Calculated properties

Formula  Symmetry  Theory  Result
La2PtCuAs2O2  P-4m2  DFT-r2SCAN  calculated band gap with spin-orbit coupling 0.00 eV
Ce2Al3Ge4  Cmce  DFT-r2SCAN  plasma frequency 2.81 eV; rms Fermi velocity 4.02 ×10⁵ m/s; resistivity times mean free path 30.0 ×10⁻¹⁶ Ω m²; lowest plasma frequency 1.64 eV; highest plasma frequency 4.13 eV; resistivity times mean free path along best axis 17.8 ×10⁻¹⁶ Ω m²
K2MnZr2Te6  C2/m  r2SCAN+rVV10  mean Bader basin volume (K) 22.8 Å³; mean Bader basin volume (Mn) 14.0 Å³; mean Bader basin volume (Zr) 15.2 Å³; mean Bader basin volume (Te) 45.9 Å³
monoclinic C5H9NOS  P21/c  r2SCAN+rVV10  nearest neighbours (H–N) 1.03 Å; nearest neighbours (C–H) 1.09 Å; nearest neighbours (C–N) 1.32 Å; nearest neighbours (C–O) 1.34 Å; nearest neighbours (C–S) 1.67 Å
trigonal Y3N2S  P-3m1  DFT-r2SCAN  mean Bader charge (Y) 1.85 e; mean Bader charge (N) -2.03 e; mean Bader charge (S) -1.49 e
EuRu2P2  I4/mmm  DFT-r2SCAN  quadrupole coupling size (Ru) 50.7 MHz; highest NQR line (Ru) 15.2 MHz; field gradient Vzz (P) 1.21 ×10²¹ V/m²; field gradient's asymmetry (P) 0.00
trigonal BaV2F6  P-31m  r2SCAN+U  electron mass (in the ab plane) 0.56 m_e; electron mass (along c) 0.59 m_e
monoclinic NaHfVSe4  Cm  r2SCAN+rVV10  electron density of states mass 1.8 m_e; effective density of conduction states at 300 K 6.3e+19 per cm³; distance to the next conduction band of its spin 0.60 eV; hole mass 0.44 m_e; hole density of states mass 1.7 m_e; effective density of valence states at 300 K 5.6e+19 per cm³
rhombohedral YNiIr2Al4  R-3m  DFT-r2SCAN  wavelength (dip in reflectance) 410 nm; reflectance (dip in reflectance) 38 %
C24H24N2O8  P-1  r2SCAN+rVV10  electron effective mass 4.80 electron masses
monoclinic Rb2Li2HfO4  C2/m  DFT-r2SCAN  volume 13.7 Å³ per atom
RbSrPSe4  P21/m  r2SCAN+rVV10  formation energy -1.19 eV per atom